r2SCAN predicts that C on N's site next to Sc on Al's site in wurtzite AlN (space group P63mc) (charge +3, C1 symmetry) has a bond length r(C–N) in the defect centre of 1.381 Å and a total spin magnetic moment of 0 Bohr magnetons.

r²SCAN+rVV10 gives one HCl molecule in GeS₂ in non-crystalline form (at one cell's bottleneck, in a ring of 12 Ge and 12 S atoms, centred 2.68 Å from the nearest atom of the undisturbed glass, closest contact H to S 2.26 Å) (remark: not checked against measurements; a learned potential made the glass; for the intact gas, which may also react with the glass; the top is approximate, as no saddle converged) a percolation barrier for permeation through the glass, measured from the free gas of 0.08 eV, an E_a for diffusion (highest transition state on the easiest route through the glass vs. the most stable site) of 0.51 eV and a zero-point contribution to the permeation barrier of 0.04 eV.

LAK on r²SCAN geometries gives an In atom (neighbours O at 2.03, 2.07, 2.09, 2.16 and 2.49 Å; nearest metal Zn at 3.09 Å; 4.51 Å from the defect) at an O vacancy holding one H (charge 0; as H on metal; the missing O was bonded to 2 In and 2 Ga; nearest metals Ga at 2.0 Å, In at 2.1 Å, Ga at 2.2 Å, In at 2.2 Å and Zn at 3.4 Å) in a-InGaZnO (In:Ga:Zn = 2:3:1) (remark: not checked against measurements; a learned potential made the glass; it may ionize in a larger cell; the isotropic part lacks core polarization; this form is never the stable one in HSE06) an A_iso(¹¹⁵In) of 234 MHz, a smallest-magnitude principal value of the ¹¹⁵In hyperfine tensor of 230 MHz, an A_mid(¹¹⁵In) (hyperfine principal value of intermediate magnitude) of 230 MHz and a principal value of A(¹¹⁵In) with the largest magnitude of 242 MHz.

RPBE-D3(0) on r²SCAN+rVV10 geometries gives one B atom on a free-standing trigonal-prismatic (1H) MoS₂ monolayer with one missing S in each face at the closest possible spacing (transition-state structure for through-plane transport) (remark: bonds of the sheet break open) a total spin magnetic moment of 1 Bohr magnetons.

optB88-vdW//rev-vdW-DF2 gives the reaction Mo(acac)3* + O* → Mo(acac)2* + CH3C(O)2CHC(CH3)O* on Mo(110) precovered with 6.8 O per nm² (1.75 nm² cell, acac: acetylacetonate) (remark: the same calculation in rev-vdW-DF2 missed its lab check on clean surfaces' barriers; a lower path, on which other bonds change too, may exist; the clean surface's cell may differ in width; the clean surface's value is doubtful) a TS energy shift, covered minus clean surface, gas-referenced of 1.85 eV.

rev-vdW-DF2 gives CH₂NH₂* → CH₂NH* + H* on η2-CuAl(001) (Al/Cu-terminated, axis convention b < c < a) (remark: not checked against measurements) a ΔE_rxn (species adsorbed separately) of 0.21 eV.

HSE06 predicts that interstitial H near the interface of amorphous Al2O3 on ZnO(11-20) (5.5 Å into the ZnO from interface 1, bonded to 1 O at charge +1, bonded to 3 Zn at charge -1) (remark: one site in one model) has a total spin magnetic moment (q = 0) of 1 Bohr magnetons, a partial charge of the hydrogen atom from intrinsic atomic orbitals, charge state 0 of -0.17 e and a highest Hirshfeld atomic spin density, on H, q = 0 of 0.38 Bohr magnetons.

LAK on r²SCAN geometries gives an O atom (bonded to 3 Ga and 1 Zn; 3.37 Å from the defect) at interstitial H (charge -1; as a hydroxyl; nearest metals Zn at 2.2 Å, Ga at 2.6 Å, Ga at 2.7 Å, Ga at 2.8 Å and Ga at 2.9 Å) in amorphous Ga-Zn oxide (Ga:Zn = 5:1) (remark: such values missed their lab check; a learned potential made the glass; metals trap two of the electrons; includes a lasting rearrangement of the glass) a ¹⁷O quadrupole coupling C_Q (eQV_zz/h) of -3.05 MHz.

PBEsol on r²SCAN geometries gives bismuth diffusion by exchange with a vacancy in cubic tantalum carbide (TaC) (space group Fm-3m, cubic) (on the Ta sublattice, in a pair with one Ta vacancy) (remark: not checked against measurements; a saddle isn't fully relaxed; activation energies built on it missed their lab check) a migration barrier in all three dimensions of 5.21 eV and an E_saddle,max (solute hops) − E_min (solute–vacancy pair) of 2.66 eV.

r2SCAN predicts that silicon on the molybdenum site in cubic Mo-Al compound Mo₃Al (space group Pm-3n, cubic) has a QTAIM atomic charge q(Si) of -0.67 e, a Si magnetic moment of 0 Bohr magnetons, a defect relaxation volume of -1.3 Å³, a d_min(Si-Mo) of 2.47 Å and a d_min(Si-Al) of 2.74 Å.

r2SCAN gives an In atom (bonded to 5 O; 3.73 Å from the defect) at an O vacancy (charge +2; the missing O was bonded to 2 In, 1 Ga and 1 Zn; nearest metals In at 2.3 Å, In at 2.3 Å, Ga at 2.3 Å, Zn at 2.4 Å and Ga at 3.6 Å) in amorphous In-Ga-Zn oxide (In:Ga:Zn = 3:2:1) (remark: not checked against measurements; a learned potential made the glass; includes a lasting rearrangement of the glass; without the cell's charged background, about 0.2 eV higher per unit of positive charge; with the core hole its sign may differ) an In 1s binding energy shift without final-state effects, relative to the In average in the defect-free film of 0.14 eV and an initial-state In 1s core-level shift (CLS) from the same atom's binding energy in the pristine structure of -0.03 eV.

RPBE on r²SCAN geometries predicts that indium impurity atoms dissolved in hexagonal molybdenum phosphide (MoP) (space group P-6m2, hexagonal) (element-rich limits at μ_i = μ_i(pure element) or where a vacancy formation energy reaches zero, other compounds neglected) (remark: the same calculation in r2SCAN missed its lab check; this route is in doubt) has an equilibrium E_a for Mo-vacancy-assisted diffusion from the ground-state site, Mo-rich of 7.35 eV and an activation energy for Mo-vacancy-mediated diffusion at equilibrium under P-rich conditions, referenced to the most stable site of 4.22 eV.

RPBE//rev-vdW-DF2 predicts that SiCl₄ on Ni-terminated δ-Ni₂Si(100) (b < a < c setting) with 7.6 O nm⁻² preadsorbed (slab area 1.05 × 10⁻¹⁴ cm² per cell) (remark: the same calculation in rev-vdW-DF2 missed its lab check on clean surfaces; the surface itself rearranges; the layer rearranges into a lower form than its reference; may include a further rebuilding of the surface) has an adsorbate binding energy (negative = attractive) of 0.61 eV and a change in E_ads with respect to the pristine surface (positive = less strongly bound) of 0.53 eV.

DD-PBE0 predicts that Cl interstitial in amorphous In-Zn-O (In:Zn = 1:3) (site-averaged) (remark: a learned potential made the glass; not checked against measurements; a lower hop is often missed; one hop doesn't show how mobile it is) has a minimum single-hop activation energy for Cl migration, q = -1 of 1.29 eV.

HSE06 ΔSCF on r²SCAN+rVV10 geometries gives a C atom (in C6H21HfN3O4Ta; bonded to 3 H and N; one of 6 alike) of the adsorbed product of the step Ta-O-H* + Hf(NMe2)4 → Ta-O-Hf(NMe2)3* + HNMe2 (earlier: TaCl5 binds at O-H and loses Cl as HCl, then H2O replaces the grafted group's Cl with OH, releasing HCl (four times)) on (101) face of alpha-cristobalite SiO₂ carrying 4.9 hydroxyls per square nanometre as single silanols (adsorbed at a surface density of 0.61 × 10¹⁴ per cm²) (remark: not checked against measurements; the product may have lower forms) a core-level shift of C 1s, referenced to C bonded to 3 H and N in isolated Hf(NMe2)4, mean of 8 such atoms of -0.31 eV.

BEEF-vdW on rescaled rev-vdW-DF2 geometries gives Sb in place of one Ti atom 0.8 Å below the Si/Ti-terminated TiSi(210) surface (axes b < c < a, Sb relaxes off the site) (remark: the same calculation in rev-vdW-DF2 missed its lab check on pure metals) an energy change on replacing one titanium atom with antimony drawn from gaseous SbH₃ less 3/2 H₂, the removed atom going to solid titanium of 0.95 eV and a segregation energy relative to the equivalent site 5.1 Å below the surface (negative if this site is favored) of -2.72 eV.

RPBE//r²SCAN+rVV10 predicts that the ligand transfer F* + HCl → Cl* + HF, which hands Cl to a top Al atom (originally bonded to 5 F) on (01-12) surface of α-AlF₃ at its pentacoordinate site (periodic surface cell, 1.92 nm² in area) (remark: not checked against measurements; the ligand ends on another atom) has an energy change from the most tightly bound state found to the separated products of 0.92 eV.

r2SCAN predicts that P diffusion along the coincidence interface of Cu(111) with N-terminated WC-type TaN(0001) (4:3 coincidence cell, rotation angle 30°, TaN strained by -0.6% and -0.6%) (remark: this method missed its lab check; an idealized interface) has an energy of the segregated solute minus that at its most stable site in bulk Cu of -0.45 eV.

RPBE on rescaled rev-vdW-DF2 geometries gives In in place of one Si atom 1.9 Å below the Co/Si-terminated CoSi2(110) surface (remark: the same calculation in rev-vdW-DF2 missed its lab check on pure metals) an energy change on replacing one silicon atom with indium drawn from gaseous InH₃ less 3/2 H₂, the removed atom going to solid silicon of 0.27 eV and a segregation energy relative to the equivalent site 3.8 Å below the surface (negative if this site is favored) of 0.02 eV.

rev-vdW-DF2 predicts that the band of the rock of SiH2 bonded to two O (mixed with the skeletal bend at SiH2 bonded to two O; one mode per cell) at the reacting site after the step O-SiH2(NEt2)* + H2O → O-SiH2(OH)* + HNEt2 (earlier: SiH2(NEt2)2 binds at O-H and loses NEt2 as HNEt2) on amorphous InGaZnO4 with 6.9 OH per nm² (1.2 nm² cell) (remark: not checked against measurements; one small patch, and a learned potential made the glass; the product may have lower forms) has an IR intensity per cell with the field normal to the surface of 39 km/mol.

PBEsol gives interfacial Pt at coincident Ru(0001)/low-quartz SiO₂(0001) (O-terminated) (one solute atom per 0.82 nm², with SiO₂ strained -0.9% and -0.9% to fit a 13:4 surface-cell match at 13.9° rotation) (remark: not checked against measurements; an idealized interface, with no sites tried inside the SiO2) a ΔE_seg for the most stable segregation site, bulk Ru substitutional reference (negative = attractive) of -0.24 eV.

DLPNO-CCSD(T)/CBS//B3LYP-D4 plus ωB97M-V/SMD solvation gives aqueous-phase Ge–Si bond scission by HF + H₃O⁺ in the SiGe model cluster GeH₃-SiH₃ (extra explicit H2O: 3, etchant: 1 mol/L, preassociated, pathway: direct, no adduct) (remark: this method missed its lab check) a free energy of the pre-reaction complex with respect to the isolated reactants at 25 °C of 34.3 kJ/mol, a free-energy barrier from the separated reactants at 25 °C for forming Ge–F and breaking Ge–Si with 3 H transfers of 206.1 kJ/mol and a Gibbs energy ΔG of the post-reactive complex relative to the reactants at infinite separation (25 °C) of 5.1 kJ/mol.

PBEsol on rescaled r²SCAN geometries predicts that an isolated [111] wire in vacuum, 0.65 nm in diameter, of cubic tantalum nitride (TaN) (space group Fm-3m, cubic) (wire stoichiometry Ta₁₂N₁₂, 24 atoms in the 1D unit cell) (remark: not checked against measurements; partly reconstructed from the ideal cut) has an energy ΔE above the bulk crystalline phase (T = 0 K) of 0.982 eV/atom and an effective surface energy γ_eff at 0 K (excess energy per nominal area) of 2.44 J/m².

PBEsol on HSE06 geometries predicts that Al on Y's site next to Ge on Y's site in cubic Y2O3 (space group Ia-3) (charge 0, spin 1/2, on the Y site with 6 O at a mean 2.28 Å and the Y site with 6 O at a mean 2.28 Å, about C1 symmetry, nucleus: O with 1 Ge at 1.89 Å and 3 Y at 2.37 to 2.47 Å, 1.89 Å from the atom with the most spin) (remark: this charge is never the stable one) has a ¹⁷O A_iso of -59.1 MHz, a ¹⁷O dipolar hyperfine coupling T (A∥ = a_iso + 2T) of -15.2 MHz, a ¹⁷O NQCC of -4.67 MHz and a Voronoi spin population of the atom of 0.104 electrons.

r²SCAN+rVV10 gives orthorhombic antipolar Hf₀.₅Zr₀.₅O₂ (space group No. 61, Pbca) containing strontium on 3.12% of its cation sites and charge-balancing oxygen vacancies on 1.56% of its O sites (on a (001) polar-phase template at +3% epitaxial strain, in its own energetically favored orientation, one Zr₁₆Hf₁₅SrO₆₃ quasirandom configuration) (remark: not checked against measurements) a shortest edge length of the pseudo-cubic unit cell of 4.907 Å, a median of the three pseudocubic lattice parameters of 5.197 Å and a longest cell edge in the pseudocubic setting of 5.420 Å.

harmonic transition-state theory on r²SCAN+rVV10//rev-vdW-DF2 predicts that the transfer of one oxygen atom from HCOOH* to the surface, leaving CHOH*, on Ir(111) initially covered with 1.9 Cp rings/nm² (slab area 1.61 × 10⁻¹⁴ cm² per cell) (remark: the same calculation in rev-vdW-DF2 missed its lab check on clean surfaces' barriers; the layer has a lower arrangement that the search missed; any barrier to entering the layer is left out) has a log10 γ (reaction probability per gas-phase collision with the surface, no blocking by the layer, 300 °C) of -4.4.

r²SCAN-D4/SMD//B3LYP-D4 with no outer waters gives the aqueous conversion of [Ba(H3SiO4)(H2O)8]⁺ (capped square antiprismatic, singlet, ligand bound by 1 OH, protonated at O ×2 and coordinated O) to [Ba(H3SiO4)(H2O)7]⁺ (dodecahedral, singlet, ligand bound by 1 OH, protonated at O ×2 and coordinated O) (balanced by liquid water; ligand, in any protonation state: silicate) (remark: not checked against measurements) a standard-state Gibbs free energy change (25 °C) of 7.7 kJ/mol.

r2SCAN gives an O atom (bonded to 2 In and 1 Ga; 3.49 Å from the defect) at interstitial H (charge +1; as a hydroxyl; nearest metals In at 2.6 Å, In at 2.6 Å, In at 3.0 Å, In at 3.4 Å and In at 3.4 Å) in amorphous In-Ga mixed oxide with a molar In-to-Ga ratio of 1:1 (remark: such values missed their lab check; a learned potential made the glass) a ¹⁷O quadrupole coupling C_Q (eQV_zz/h) of 5.58 MHz and an EFG tensor asymmetry of 0.40.

ωB97M-V//r²SCAN+rVV10 gives the reaction Al(PEt3)* + 3 F* → Al vacancy + AlF3(PEt3)(g) at a top Al atom (originally bonded to 3 F and 3 O) on fluorinated (0001)-oriented alpha-phase Al₂O₃, fluorine areal density 10.2×10¹⁴ cm⁻² (reconstructed surface, 1.37 nm² cell) (remark: not checked against measurements; the surface has many rebuilt forms, and lower ones may exist) an energy change on desorption of the etch product of 5.28 eV.

r²SCAN+rVV10 predicts that a Si atom (in C4H13N2Si; bonded to H and 2 N, and to O of the surface) of reacted SiH(NMe2)3 (split into C4H13N2Si (on Hf and O) and C2H6N (on Hf)) on bare (001) surface of monoclinic HfO₂ (adsorbed at a surface density of 0.95 × 10¹⁴ per cm²) (remark: the surface is metastable, as it has a lower form; other products may be lower) has a bond distance R(Si–H) of 1.48 Å, a shortest Si–N bond of 1.71 Å, a longest Si-N bond distance of 1.82 Å, an adsorbate–substrate bond distance d(Si–O) of 1.61 Å and a vertical distance above the highest heavy atom of the adsorbate-free surface of 1.6 Å.

r2SCAN predicts that substitutional Cl on Al sites at the RuAl(110)/O-terminated α-quartz SiO2(0001) coincidence interface (substituting at the Al site of greatest compression, areal density one solute per 1.26 nm², 10:6 cell matching, rotation angle 0°, SiO2 in-plane strains of 1.1% and -1%) (remark: not checked against measurements; an idealized interface, with no sites tried inside the SiO2; the partner has distorted; may not be fully relaxed; the host has moments that may be an artifact; the interface was relaxed in a higher electronic state) has a segregation energy from substitutional solution in the RuAl bulk (negative when the solute is bound) of -2.91 eV.

r2SCAN predicts that an O3≡Si• dangling bond near the SiO₂/Si₀.₅Ge₀.₅(001) interface, with the Si₀.₅Ge₀.₅ pseudomorphically strained to Si (3.6 Å into the amorphous SiO2 from interface 2, total charge 0, reaction: Si-H + H′2 → Si-H′ + HH′) (remark: one path at one site in one model; an end point may not be fully relaxed; the path dips below its end; the same calculation in HSE06 missed its lab check) has an energy of the final state with respect to the neutral passivated site alone and a free H₂ molecule of 0.06 eV.